DFT results

r2SCAN+U and HSE06 gives Ba2CoO4 (#14) a frequency ω of the strongest infrared-active mode of 632 cm-1, an intensity of the strongest IR band of 693 km/mol, a total IR intensity of 4011 km/mol and an ωLO,max of 737 cm-1. r2SCAN+U and HSE06 predicts that Co3CrSe4 (#215) has a frequency ω of the strongest infrared-active mode of 221 cm-1, an intensity of the strongest IR band of 361 km/mol, a total IR intensity of 1455 km/mol and an ωLO,max of 294 cm-1. r2SCAN+rVV10 and r2SCAN gives BPS4 (#23) a frequency ω of the strongest infrared-active mode of 559 cm-1, an intensity of the strongest IR band of 1621 km/mol, a total IR intensity of 2450 km/mol and an ωLO,max of 747 cm-1. r2SCAN meta-GGA gives LaAl3O6 (C2/c) a frequency ω of the strongest infrared-active mode of 846 cm-1, an intensity of the strongest IR band of 911 km/mol, a total IR intensity of 7034 km/mol and an ωLO,max of 1017 cm-1. r2SCAN meta-GGA gives CaLa2PdO6 (#14) a frequency ω of the strongest infrared-active mode of 533 cm-1, an intensity of the strongest IR band of 1175 km/mol, a total IR intensity of 8094 km/mol and an ωLO,max of 647 cm-1. r2SCAN meta-GGA gives β-Li2SO4 (P21/c) a frequency ω of the strongest infrared-active mode of 1101 cm-1, an intensity of the strongest IR band of 697 km/mol, a total IR intensity of 3622 km/mol and an ωLO,max of 1227 cm-1. r2SCAN meta-GGA predicts that olivine-type Mg2SiS4 (Pnma) has a frequency ω of the strongest infrared-active mode of 251 cm-1, an intensity of the strongest IR band of 487 km/mol, a total IR intensity of 3386 km/mol and an ωLO,max of 594 cm-1. r2SCAN+rVV10 and r2SCAN gives CaMg2SbAs (P3m1) a frequency ω of the strongest infrared-active mode of 237 cm-1, an intensity of the strongest IR band of 724 km/mol, a total IR intensity of 1727 km/mol and an ωLO,max of 286 cm-1. r2SCAN meta-GGA gives KOH·H2O (P21/c) a frequency ω of the strongest infrared-active mode of 2630 cm-1, an intensity of the strongest IR band of 3269 km/mol, a total IR intensity of 6480 km/mol and an ωLO,max of 3683 cm-1. r2SCAN+U gives 2H-AgCoO2 (P63/mmc) a frequency ω of the strongest infrared-active mode of 594 cm-1, an intensity of the strongest IR band of 1184 km/mol, a total IR intensity of 1474 km/mol and an ωLO,max of 711 cm-1. r2SCAN+U and HSE06 gives Sc2AlMoO6 (#146) a frequency ω of the strongest infrared-active mode of 439 cm-1, an intensity of the strongest IR band of 3422 km/mol, a total IR intensity of 10033 km/mol and an ωLO,max of 749 cm-1. r2SCAN meta-GGA gives CaB2S4 (#66) a frequency ω of the strongest infrared-active mode of 608 cm-1, an intensity of the strongest IR band of 1828 km/mol, a total IR intensity of 3400 km/mol and an ωLO,max of 733 cm-1. r2SCAN meta-GGA predicts that Y3AlO6 (R-3) has a frequency ω of the strongest infrared-active mode of 348 cm-1, an intensity of the strongest IR band of 1502 km/mol, a total IR intensity of 8427 km/mol and an ωLO,max of 678 cm-1. r2SCAN+rVV10 and r2SCAN gives Zn(IO3)(OH) (Cc) a frequency ω of the strongest infrared-active mode of 715 cm-1, an intensity of the strongest IR band of 578 km/mol, a total IR intensity of 3201 km/mol and an ωLO,max of 3676 cm-1. r2SCAN meta-GGA gives BaSr11Al4O16F4 (#89) a frequency ω of the strongest infrared-active mode of 704 cm-1, an intensity of the strongest IR band of 4261 km/mol, a total IR intensity of 19429 km/mol and an ωLO,max of 823 cm-1. r2SCAN+rVV10 and r2SCAN gives RbAuTe (#51) a frequency ω of the strongest infrared-active mode of 161 cm-1, an intensity of the strongest IR band of 38.4 km/mol, a total IR intensity of 136 km/mol and an ωLO,max of 207 cm-1. r2SCAN meta-GGA gives cubic Y2O3 a frequency ω of the strongest infrared-active mode of 360 cm-1, an intensity of the strongest IR band of 1561 km/mol, a total IR intensity of 4200 km/mol and an ωLO,max of 620 cm-1. r2SCAN+rVV10 and r2SCAN gives PdBr2 (#15) a frequency ω of the strongest infrared-active mode of 238 cm-1, an intensity of the strongest IR band of 54.0 km/mol, a total IR intensity of 77.9 km/mol and an ωLO,max of 264 cm-1. r2SCAN meta-GGA gives cubic perovskite SrGeO3 a frequency ω of the strongest infrared-active mode of 272 cm-1, an intensity of the strongest IR band of 2898 km/mol, a total IR intensity of 4529 km/mol and an ωLO,max of 745 cm-1. r2SCAN meta-GGA predicts that alpha-CdSO4 (Pmn21) has a frequency ω of the strongest infrared-active mode of 1039 cm-1, an intensity of the strongest IR band of 1073 km/mol, a total IR intensity of 3660 km/mol and an ωLO,max of 1230 cm-1. r2SCAN meta-GGA gives Sr3In(BO3)3 (#148) a frequency ω of the strongest infrared-active mode of 1200 cm-1, an intensity of the strongest IR band of 3574 km/mol, a total IR intensity of 11367 km/mol and an ωLO,max of 1356 cm-1. r2SCAN+rVV10 and r2SCAN gives beta-GaS a frequency ω of the strongest infrared-active mode of 296 cm-1, an intensity of the strongest IR band of 451 km/mol, a total IR intensity of 493 km/mol and an ωLO,max of 359 cm-1. r2SCAN+U and HSE06 gives langasite-type Ba3Fe3NbSi2O14 a frequency ω of the strongest infrared-active mode of 531 cm-1, an intensity of the strongest IR band of 3703 km/mol, a total IR intensity of 22025 km/mol and an ωLO,max of 1014 cm-1. r2SCAN+U and HSE06 gives delafossite AgCrO2 (R-3m) a frequency ω of the strongest infrared-active mode of 489 cm-1, an intensity of the strongest IR band of 1711 km/mol, a total IR intensity of 2310 km/mol and an ωLO,max of 701 cm-1. r2SCAN meta-GGA gives sodalite-type Li4Be3(PO4)3Cl a frequency ω of the strongest infrared-active mode of 1034 cm-1, an intensity of the strongest IR band of 5146 km/mol, a total IR intensity of 15499 km/mol and an ωLO,max of 1157 cm-1. r2SCAN+U and HSE06 gives CuCoP2O7 (#1) a frequency ω of the strongest infrared-active mode of 1071 cm-1, an intensity of the strongest IR band of 1585 km/mol, a total IR intensity of 9101 km/mol and an ωLO,max of 1236 cm-1. r2SCAN meta-GGA gives Y3BO6 (#36) a frequency ω of the strongest infrared-active mode of 815 cm-1, an intensity of the strongest IR band of 1214 km/mol, a total IR intensity of 9097 km/mol and an ωLO,max of 929 cm-1. r2SCAN meta-GGA predicts that Ca2HfZrO6 (#14) has a frequency ω of the strongest infrared-active mode of 267 cm-1, an intensity of the strongest IR band of 1320 km/mol, a total IR intensity of 11664 km/mol and an ωLO,max of 723 cm-1. r2SCAN meta-GGA gives Mg4ZnO5 (#12) a frequency ω of the strongest infrared-active mode of 392 cm-1, an intensity of the strongest IR band of 1188 km/mol, a total IR intensity of 6066 km/mol and an ωLO,max of 693 cm-1. r2SCAN+rVV10 and r2SCAN predicts that BaSr2Te3 (#164) has a frequency ω of the strongest infrared-active mode of 116 cm-1, an intensity of the strongest IR band of 550 km/mol, a total IR intensity of 913 km/mol and an ωLO,max of 160 cm-1. r2SCAN meta-GGA gives Cd2Sb2O7 (Imma) a frequency ω of the strongest infrared-active mode of 721 cm-1, an intensity of the strongest IR band of 1051 km/mol, a total IR intensity of 7800 km/mol and an ωLO,max of 838 cm-1. r2SCAN meta-GGA predicts that TlBiP2S6 (#4) has a frequency ω of the strongest infrared-active mode of 644 cm-1, an intensity of the strongest IR band of 548 km/mol, a total IR intensity of 3708 km/mol and an ωLO,max of 658 cm-1.